Q: What does r2SCAN meta-GGA give for the Ti-decorated Σ5 (310)[001] symmetric tilt grain boundary in bcc W (substitutional at W site, 1.26 solute atoms/nm²) (remark: the solute's site lies off the boundary plane)?
A: The nearest-neighbor Ti-W distance (shortest) is 2.56 Å, the Bader charge qB of the Ti impurity is 1.22 e and the dilation normal to the GB plane relative to the clean GB is -0.01 Å.